Simulation summary

- (010)-oriented WMo3 surface (#65), 8.9 Å film: WC (remark: doubtful) electronic density of states near the Fermi level (within about 0.2 eV) 0.852 states/eV per atom
- Ga2SeS (#160), 2D sheet, 3 layers: PBE+D3 (remark: doubtful) EA 3.85 eV
- orthorhombic lanthanum copper oxide, neutral vacant oxygen site (Va_O) (5-fold site), 28-atom cell, from the pure elements: PBE defect formation energy 4.05 eV
- (100)-oriented Pt2GaSb surface (#31), 5.7 Å film: PBEsol electron work function 4.83 eV
- ZrMoS4 (Pmmn), sheet, 1 layer: PBE+D3(BJ) electronic density of states near the Fermi level (within about 0.2 eV) 0.585 states/eV per atom
- Mg4MnO5 (#166): LDA computed gap between the highest occupied and lowest unoccupied levels 0.594 eV
- (001)-oriented B19 TiPt surface, 9.6 Å film: PW91 electronic density of states near the Fermi level (within about 0.2 eV) 1.103 states/eV per atom
- Ca2AgSi (Amm2), (010) surface, 3.9 Å film: PBE electron work function 2.38 eV
- (001)-oriented Ta6Mo surface (#12), 7.2 Å film: r2SCAN electronic density of states near the Fermi level (within about 0.2 eV) 0.980 states/eV per atom
- Al4Se3S (#156), tin substituting for aluminum (Sn_Al) (site 3 of 4), 1 in 16: r2SCAN+D3(BJ) (remark: doubtful) substitution energy 1.79 eV
- HfTiO4 (Pmc21), neutral Hf vacancy, 24-atom cell, from the pure elements: rev-vdW-DF2 (remark: doubtful: it includes the strain energy of another functional's geometry) defect formation energy 15.89 eV
- HfSnGeSiO8 (#5): mBJ (remark: doubtful) hole conductivity effective mass (directional harmonic mean) 1.931 m₀
- Sc4In2O9 (#8): r2SCAN (remark: doubtful: it includes the strain energy of another functional's geometry) ΔE_mix vs. C2/m In2O3 and C2/m Sc2O3 21.74 meV atom⁻¹
- MoSeTe (Pmma): PBE+D3(BJ) lattice parameter a 13.33 Å, b lattice parameter 3.390 Å, lattice parameter c 5.848 Å, theoretical density 7.605 g/cm^3, mean nearest-neighbor separation 2.589 Å, average interlayer spacing 6.663 Å
- Sb4S3Te3 (#12): LDA lattice parameter a 19.05 Å, b lattice parameter 4.063 Å, lattice parameter c 7.025 Å, theoretical density 5.936 g/cm^3, mean nearest-neighbor separation 2.780 Å, lattice angle β of the conventional cell 96.15 degrees
- (001)-oriented hafnium dioxide surface (#61), 15.1 Å film: PBEsol computed band gap Eg 3.37 eV [experimental value: bulk HfO2 (amorphous): band gap = 5.7 eV (electron energy loss spectroscopy)]